a learned potential (on structures that it relaxed and DFT didn't) run on Li23N8H [P3m1], ion: Li, by: vacancy, directions: 3 finished: migration barrier for Li by vacancies in all three directions, by a learned potential = 0.17 eV